Computed values

crystal & system & method & remark & specific resistance of one spin channel alone (spin up) [fΩ m²] & specific resistance of one spin channel alone (spin down) [fΩ m²] \\
\hline
Σ9 (221)[1-10] symmetric tilt grain boundary in fluorite CoSi$_{2}$ with Co at the Si site & 2.36 solute atoms per nm² & PBEsol + Landauer transport & the same calculation in r2SCAN missed its lab check on pure metals' clean boundaries; a lower, rearranged form isn't counted; what a magnetic solute adds depends strongly on the functional; the functionals differ on the solute's moment; may not be converged; its magnetic state is unsure & 5.41 & 5.41 \\